Within r2SCAN meta-GGA, Pd23SnSb12Te12 (R3) is found to have a net spin moment of 0.00 μB/atom.
HfVO4 (C2/m) was studied in r2SCAN meta-GGA, where its ρ_calc equals 6.27 g cm⁻³, its decomposition energy (negative if stable) equals 59 meV atom⁻¹ and its crystal binding energy relative to isolated atoms equals 6.89 eV atom⁻¹.
Within r²SCAN+rVV10, the (311) surface of Y6Al2N (Fm-3m) is found to have a work function φ of 3.21 eV.
Within DD-r²SCANH with spin-orbit coupling, Ba2Hf3O8 (C2/m) is found to have a DD-r²SCANH direct–fundamental gap difference Eg,dir − Eg of 0.06 eV.
Within r2SCAN meta-GGA, the (100) surface of BaBiBS4 (C2/m) is found to have an ionization energy of 5.58 eV.
Within r2SCAN meta-GGA, Gd2AgO4 (Cmce) is found to have an atomic volume of 14.1 Å³ per atom.
Within r2SCAN meta-GGA, LaNb7O19 (P321) is found to have a formation enthalpy of -3.01 eV atom⁻¹.
Within r2SCAN meta-GGA, PdGa26As27 (F-43m) is found to have an atomic volume of 22.7 Å³ per atom.
HfTi3N4 (Cmmm) was studied in r2SCAN meta-GGA, where its formation enthalpy equals -1.90 eV atom⁻¹.
Zr2GeN (P63/mmc) was studied in GGA-PBEsol, where its formation enthalpy equals -1.32 eV atom⁻¹.
NaCo2Ga3 (Cmcm) was studied in r2SCAN meta-GGA, where its site magnetic moment (max.) equals 1.19 Bohr magnetons, its magnetisation μ0M equals 0.00 T, its magnitude of the spin polarization at the Fermi level equals 0.00 % and its energy change from FM to the most stable non-FM ordering equals -71 meV per magnetic atom.
Within HSE06 hybrid DFT, ZnZrNb2O8 (P2) is found to have a calculated direct gap Eg^dir of 4.59 eV.